Computed values

Task: estimate the PBEsol result for CaCrF6 (space group R-3m) (fixed SrCrF6 cell).
Answer: lowest Γ-point phonon frequency excluding acoustic modes (imaginary reported as negative) -106.7 cm-1

Q: What does MACE-MPA-0 (machine-learned potential) give for RhCo2Sn (space group P4/mmm)?
A: The lowest Γ-point phonon frequency excluding acoustic modes (imaginary reported as negative) is 65.21 cm-1.

Q: What does HSE06 give for Ru3CuAl4 (space group Pmmm)?
A: The calculated band gap is 0.00 eV.

Q: What does r²SCAN+D3(BJ) give for YZnAsS (space group R-3m) (remark: without LO-TO splitting)?
A: The highest Γ-point phonon frequency is 318 cm-1.